{"compound": "amorphous 10:1:1 indium-gallium-zinc oxide", "system": "O atom (bonded to 3 In and 1 Ga; 3.63 Å from the defect) at interstitial H (charge -1; as a hydroxyl; nearest metals Zn at 2.3 Å, Ga at 2.4 Å, In at 2.6 Å, In at 2.6 Å and In at 2.9 Å)", "method": "DFT-r2SCAN", "remark": "not checked against measurements; a learned potential made the glass; it may ionize in a larger cell; metals trap two of the electrons, and in HSE06 such forms are almost never as stable as charge +1; includes a lasting rearrangement of the glass; without the cell's charged background, about 0.2 eV higher per unit of positive charge; with the core hole its sign may differ", "initial-state contribution to the O 1s binding energy shift from the average over O atoms in the defect-free film [eV]": 0.18, "defect-induced initial-state shift in the O 1s binding energy of the same atom [eV]": 0.40}
{"compound": "reaction Ni(Cp)* → Ni(cyclo[CCHCHCHCH])* + H* on Al/Ni-terminated NiAl(110) precovered with 3.2 I per nm²", "system": "periodic surface cell of 0.94 square nanometres", "method": "harmonic transition-state theory on RPBE//rev-vdW-DF2", "remark": "the barrier may be too high, as the path starts above the reactants' lowest state", "log10(k_f/s⁻¹) at 200 °C": -9.2, "log10(k_f/s⁻¹) at 300 °C": -5.3, "log10(k_f/s⁻¹) at 400 °C": -2.6, "log10 of the reverse rate coefficient in s⁻¹ per surface site at 300 °C, for unit coverages of the reacting species": 7.3}
{"compound": "zinc-blende silicon carbide", "system": "vacant Si lattice site, BTE-RTA, T = 300 K, q = +2, n_def = 1e20 cm⁻³, carrier-phonon scattering not included", "method": "HSE06 (partly with r²SCAN force constants) + T-matrix and Boltzmann transport", "remark": "the same calculation in r2SCAN missed its lab check on dopants that give free carriers; the defect's scattering is probably a little low; may not be converged in the phonon mesh; the change in the bonds probably reaches beyond the atoms calculated; rough, as its electronic state depends on the k-points; a lower structure may have been missed; this charge state may not be the stable one", "phonon frequency at 50% cumulative lattice thermal conductivity [THz]": 1.9, "phonon mean free path Λ corresponding to a normalized cumulative thermal conductivity of 50% [nm]": 2300}
{"compound": "amorphous 2:1:1 indium-gallium-zinc oxide", "system": "O atom (bonded to 3 In and 1 Ga; 2.75 Å from the defect) at interstitial H (charge -1; as H on metal; nearest metals Zn at 1.5 Å, Ga at 2.1 Å, In at 2.6 Å, In at 3.2 Å and Ga at 3.5 Å)", "method": "LAK on r²SCAN geometries", "remark": "such values missed their lab check; a learned potential made the glass; usually not the lowest form at this charge; the sign means little, as η is near 1", "¹⁷O C_Q [MHz]": 2.39}
{"compound": "AuSn", "space_group": "#194", "system": "slip by 1/3[2-1-10] on the (01-12) plane, interplanar spacing 1.50 Å at the slip plane", "method": "RPBE on r²SCAN geometries", "remark": "not checked against measurements", "γ_us (normal relaxation only) [mJ/m²]": 425}
{"compound": "Al(C2H5)2 adspecies on the Al termination of CuAl2(001) (theta phase)", "method": "optB88-vdW//rev-vdW-DF2", "remark": "the same calculation in rev-vdW-DF2 missed its lab check", "formation energy referenced to solid Al and gas-phase CH4 and H2 [eV]": 2.03}
{"compound": "CH3NH2(ads) → CH3NH(ads) + H(ads) on HfSi(210) (Si termination, b < c < a setting)", "method": "rev-vdW-DF2", "remark": "not checked against measurements", "ΔE_rxn (species adsorbed separately) [eV]": 0.37}
{"compound": "OH-terminated amorphous InGaZnO4 (6.9 OH nm⁻²)", "system": "N atom (bonded to 2 C and Si, and to Zn of the surface) of intact adsorbed SiMe2(NMe2)2, coverage 0.86 × 10¹⁴ cm⁻²", "method": "PBEsol ΔSCF on r²SCAN+rVV10 geometries", "remark": "its lab check passed, but had no case like this; one small patch, and a learned potential made the glass; the surface is metastable, as it has a lower form; a bond of the surface opens", "N 1s core-electron binding energy (CEBE) from the adsorbate-free substrate's vacuum level on a scale anchored to one measured line [eV]": 404.12}
{"compound": "molybdenum", "space_group": "#229", "system": "(310) slab, vicinal to (110), no surface reconstruction", "observed": "work function = 4.13 eV ((310) face, relative to emitter average, field emission)", "method": "RPBE on rescaled PBEsol geometries", "remark": "not checked against measurements", "work function Φ [eV]": 3.70}
{"compound": "bare W(110)", "system": "reaction Mo(cht)(CO)3 → C10H7MoO3* + H* (by C-H scission; Mo(cht)(CO)3 = tricarbonyl(cycloheptatriene)molybdenum) at a full inhibitor layer of trimethoxy(propyl)silane (bound by Si(nPr)(OMe)3 → SiC5H13O2* + CH2O* + ½ H2; 2.0 per nm²), less one molecule per cell,, 1.48 nm² cell, gas at 10 Pa", "method": "transition-state theory on rev-vdW-DF2//r²SCAN+rVV10", "remark": "not checked against measurements; assumes that the H is carried off; the reference layer relaxed to a lower form; with estimated vibrations", "log10 of the site-normalized net reaction rate in s⁻¹ at 150 °C, with competing channels neglected": -2.1, "log10 of the site-normalized net reaction rate in s⁻¹ at 250 °C, with competing channels neglected": 0.8, "log10 of the site-normalized net reaction rate in s⁻¹ at 350 °C, with competing channels neglected": 2.7}
{"compound": "reaction Ti(N(CH3)2)3(Cp)* → Ti(N(CH3)2)3* + (Cp)* on Si-terminated TiSi(210) (axes b < c < a)", "method": "optB88-vdW//rev-vdW-DF2", "remark": "the same calculation in rev-vdW-DF2 missed its lab check", "barrier height from the adsorbed reactant to the transition state [eV]": 0.66, "apparent activation energy relative to the gas-phase reactant [eV]": -0.68}
{"compound": "amorphous 3:1:2 indium-gallium-zinc oxide", "system": "In atom (bonded to 5 O; 3.57 Å from the defect) at an O vacancy holding one H (charge +1; as H on metal; the missing O was bonded to 2 In, 1 Ga and 1 Zn; nearest metals Zn at 2.0 Å, In at 2.1 Å, Ga at 2.3 Å, In at 2.5 Å and Zn at 3.2 Å)", "method": "DFT-r2SCAN", "remark": "such values missed their lab check, which had only other elements; a learned potential made the glass", "¹¹⁵In C_Q [MHz]": -235, "electric-field-gradient (EFG) asymmetry η": 0.37}